Computed values

crystal & space group & case & method & remark & surface formation energy [J/m²] \\
\hline
MgIrCoAl & F-43m & (110) surface, 4.2 Å film & r2SCAN & doubtful: it includes the strain energy of another functional's geometry & 1.61 \\
trigonal Pb2 S2 Sn1 Te1 & P$\bar{3}$m1, #164 & (11$\bar{2}$0) slab, 8.5 Å film & LAK & doubtful: it includes the strain energy of another functional's geometry & 0.05 \\
tetragonal Sn1 Zr2 & I4/mcm, #140 & (101) slab, 4.4 Å film & r2SCAN & - & 1.51 \\
hexagonal Ag1 Pd1 Zr1 & P6$_{3}$/mmc, #194 & (11$\bar{2}$0) slab, 4.7 Å film & LDA & doubtful: it includes the strain energy of another functional's geometry & 1.78 \\
hexagonal C1 Hf2 Sb1 & P6$_{3}$/mmc, #194 & (11$\bar{2}$0) slab, 8.4 Å film & r2SCAN & - & 1.76 \\
tetragonal Ag2 Ca1 Mg4 & P4$_{2}$/mnm, #136 & (001) slab, 9.1 Å film & r2SCAN & - & 0.85 \\
tetragonal Al1 Hf4 Ni1 & P4/mcc, #124 & (101) slab, 6.1 Å film & PBEsol & - & 2.01 \\
orthorhombic N1 Zn1 Zr2 & Cmcm, #63 & (100) slab, 4.9 Å film & HISS & doubtful: it includes the strain energy of another functional's geometry & 2.28 \\
monoclinic Au1 Pd2 Sn4 & C2/m, #12 & (110) slab, 7.5 Å film & vdW-DF-cx & doubtful: it includes the strain energy of another functional's geometry & 0.89 \\
LaGa3Al & I4mm & (100) surface, 9.0 Å film & PET-OMAD-S (machine-learned potential) & - & 0.53 \\
monoclinic Bi1 O3 Sc1 & P2$_{1}$/c, #14 & (010) slab, 11.1 Å film & HSE06 & - & 0.93 \\
ZrTiMo2C4 & C2/m & (010) surface, 7.7 Å film & HISS & doubtful: it includes the strain energy of another functional's geometry & 3.29 \\
hexagonal Co6 Ge6 Li1 & P6/mmm, #191 & (10$\bar{1}$1) slab, 11.2 Å film & SOGGA & doubtful: it includes the strain energy of another functional's geometry & 2.00 \\
monoclinic Hf2 In3 Ti4 & C2/m, #12 & (100) slab, 6.9 Å film & r2SCAN & - & 1.75 \\
orthorhombic Co1 Fe5 Hf6 & Immm, #71 & (001) slab, 6.6 Å film & MACE-MPA-0 (machine-learned potential) & - & 1.96 \\
MgSnN2 & I-42d & (110) surface, 6.8 Å film & PBEsol & - & 1.71 \\
monoclinic Au3 Pd8 & C2/m, #12 & (001) slab, 9.7 Å film & SG4 & doubtful: it includes the strain energy of another functional's geometry & 1.82 \\
Hf4TiN5 & I4/m & (110) surface, 14.9 Å film & PBEsol & - & 2.52 \\
tetragonal Ga2 Ti1 & I4$_{1}$/amd, #141 & (001) slab, 18.1 Å film & r2SCAN & - & 1.36 \\
monoclinic Ga2 O7 Ti2 & P2$_{1}$/c, #14 & (010) slab, 4.9 Å film & r2SCAN & - & 0.82 \\
orthorhombic C1 Si1 V3 & Pnma, #62 & (001) slab, 5.6 Å film & HSE06 & doubtful: it includes the strain energy of another functional's geometry & 3.05 \\
rhombohedral Ba2 Pt1 & R$\bar{3}$m, #166 & (11$\bar{2}$0) slab, 9.0 Å film & PBEsol & - & 0.55 \\
Ca2MgS3 & Immm & (100) surface, 11.6 Å film & WC & - & 1.07 \\
tetragonal Cu1 In1 Pd2 & I4/mmm, #139 & (100) slab, 6.1 Å film & r2SCAN & - & 1.39 \\
monoclinic Cl1 Na1 O2 & C2/c, #15 & (001) slab, 11.4 Å film & r2SCAN & - & 0.23 \\
tetragonal Au2 V3 & I4/mmm, #139 & (110) slab, 4.3 Å film & HSE06 & doubtful: it includes the strain energy of another functional's geometry & 1.66 \\
tetragonal K1 O4 Rb2 Tc1 & I$\bar{4}$, #82 & (100) slab, 6.3 Å film & WC & doubtful: it includes the strain energy of another functional's geometry & 0.26 \\
powellite (calcium molybdenum oxide) & - & (001) slab, 8.5 Å film & PBEsol & - & 0.47 \\
tetragonal Mo3 Ti5 & P4/mmm, #123 & (110) slab, 6.7 Å film & r2SCAN & - & 2.21 \\
orthorhombic Mo1 Nb3 Ru2 & Cmmm, #65 & (100) slab, 8.9 Å film & HSE06 & doubtful: it includes the strain energy of another functional's geometry & 2.75 \\
hexagonal Co1 Ni5 & P$\bar{6}$m2, #187 & (11$\bar{2}$0) slab, 7.3 Å film & PBEsol & - & 2.75 \\
TiNiAl2 & Cmcm & (001) surface, 15.6 Å film & r2SCAN & - & 2.33 \\